Simulation summary

HSEsol+SOC gives the (100) surface of stannite Cu2HgGeTe4 [I-42m] (6.1 Å film) a theoretical band gap of 0.93 eV.
HSE06 hybrid DFT predicts that GaRuCa2 [R3m] has a density of states within about 0.4 eV of the Fermi energy of 0.544 states/eV per atom.
HSE06 hybrid DFT gives the In3IrCa3Ge2 (10-10) surface [P-62m] (slab thickness = 6.3 Å) (remark: doubtful: it includes the strain energy of another functional's geometry) a surface energy of 0.99 J/m^2.
optB88-vdW gives the PtMg2SrGe (100) surface [I4mm] (slab thickness = 6.6 Å) a density of states within about 0.2 eV of the Fermi energy of 0.591 states/eV per atom.